Compound; Space group; Case; Method; Mean nearest-neighbor separation [Å]; Vertical distance between the film's topmost and bottommost nuclei [Å]; Shortest nearest-neighbor distance [Å]
monoclinic RbGeCl3 (100); P2_1/m, monoclinic; 16.4 Å slab; PBEsol; 2.519; 14.66; 2.310
orthorhombic CoAuSi2 (010); Pmc2_1, orthorhombic; 12.0 Å slab; PBE; 2.342; 10.77; 2.249